r2SCAN+rVV10 predicts that a shorted MIM capacitor with a wurtzite AlN(0001) dielectric and Al(111) electrodes (8 cation planes thick, fcc Al strained to fit the film, abrupt single-domain model, polarized from bottom to top, with one N vacancy in the layer of cation plane 7 from the bottom, one per 58 Å², neutral cell) (remark: not checked against measurements; an electrode reconstructed) has a post-relaxation distance from the vacant lattice site to the closest Al of 1.91 Å.